Simulation summary

Calculations on BaCuAsF in #129 with r²SCAN yield a R(450 nm) of 18 %, a R(550 nm) of 23 %, a R(633 nm) of 17 % and a R(650 nm) of 15 %.
With r²SCAN, we obtain for Hf2Co2Al in #71 a R(450 nm) of 52 %, a R(550 nm) of 54 %, a R(633 nm) of 58 % and a R(650 nm) of 58 %.
With r²SCAN+rVV10, we obtain for LiLaBi2 in #129 a R(450 nm) of 43 %, a R(550 nm) of 43 %, a R(633 nm) of 40 % and a R(650 nm) of 40 %.
Calculations on CaPd4Zn8 in #139 with r²SCAN yield a R(450 nm) of 56 %, a R(550 nm) of 66 %, a R(633 nm) of 72 % and a R(650 nm) of 74 %.
Calculations on TiVZn2 in P4/mmm with r²SCAN yield a R(450 nm) of 53 %, a R(550 nm) of 54 %, a R(633 nm) of 54 % and a R(650 nm) of 54 %.
Calculations on TaNbV2Ni2 in #38 with r²SCAN yield a R(450 nm) of 60 %, a R(550 nm) of 59 %, a R(633 nm) of 61 % and a R(650 nm) of 62 %.
Calculations on Ba2MgAu4Ge3 in #115 with r²SCAN yield a R(450 nm) of 48 %, a R(550 nm) of 56 %, a R(633 nm) of 51 % and a R(650 nm) of 50 %.
With r²SCAN, we obtain for Sc4Pt2Ag3 in #164 a R(450 nm) of 34 %, a R(550 nm) of 51 %, a R(633 nm) of 64 % and a R(650 nm) of 64 %.
With r²SCAN, we obtain for Ba2Cu4SnGe3 in #115 a R(450 nm) of 35 %, a R(550 nm) of 43 %, a R(633 nm) of 53 % and a R(650 nm) of 54 %.
With r²SCAN, we obtain for NiAgIn4 in P4/mmm a R(450 nm) of 75 %, a R(550 nm) of 71 %, a R(633 nm) of 60 % and a R(650 nm) of 58 %.
With r²SCAN, we obtain for TbCo9Si4 in #140 a R(450 nm) of 50 %, a R(550 nm) of 53 %, a R(633 nm) of 57 % and a R(650 nm) of 58 %.
Calculations on SrMgPd2Si2 in P-3m1 with r²SCAN yield a R(450 nm) of 30 %, a R(550 nm) of 65 %, a R(633 nm) of 71 % and a R(650 nm) of 71 %.
Calculations on MgAuGa in #62 with r²SCAN yield a R(450 nm) of 62 %, a R(550 nm) of 55 %, a R(633 nm) of 63 % and a R(650 nm) of 66 %.
With r²SCAN, we obtain for Sr3Mg2Ag4 in #12 a R(450 nm) of 72 %, a R(550 nm) of 75 %, a R(633 nm) of 74 % and a R(650 nm) of 74 %.
With r²SCAN, we obtain for Cu5In in #12 a R(450 nm) of 49 %, a R(550 nm) of 58 %, a R(633 nm) of 89 % and a R(650 nm) of 91 %.
Calculations on Y2Zn3In in Fmmm with r²SCAN yield a R(450 nm) of 35 %, a R(550 nm) of 45 %, a R(633 nm) of 56 % and a R(650 nm) of 57 %.
Calculations on Y2ScZn3 in P4/mmm with r²SCAN yield a R(450 nm) of 48 %, a R(550 nm) of 49 %, a R(633 nm) of 48 % and a R(650 nm) of 48 %.
With r²SCAN, we obtain for MnFe6Co in R-3m a R(450 nm) of 49 %, a R(550 nm) of 52 %, a R(633 nm) of 56 % and a R(650 nm) of 56 %.
Calculations on TaNb5W6 in Immm with r²SCAN yield a R(450 nm) of 53 %, a R(550 nm) of 52 %, a R(633 nm) of 57 % and a R(650 nm) of 60 %.
With r²SCAN, we obtain for Sc6SnP2S3 in #12 a R(450 nm) of 34 %, a R(550 nm) of 37 %, a R(633 nm) of 39 % and a R(650 nm) of 38 %.
Calculations on TiNi5Ga2 in #139 with r²SCAN yield a R(450 nm) of 60 %, a R(550 nm) of 61 %, a R(633 nm) of 63 % and a R(650 nm) of 63 %.
Calculations on MgZrCoPt in #216 with r²SCAN yield a R(450 nm) of 49 %, a R(550 nm) of 53 %, a R(633 nm) of 49 % and a R(650 nm) of 49 %.
With r²SCAN, we obtain for Hf2Zn2Al in #65 a R(450 nm) of 51 %, a R(550 nm) of 50 %, a R(633 nm) of 54 % and a R(650 nm) of 55 %.
With r²SCAN+rVV10, we obtain for BaCuSnP in #129 a R(450 nm) of 33 %, a R(550 nm) of 41 %, a R(633 nm) of 58 % and a R(650 nm) of 59 %.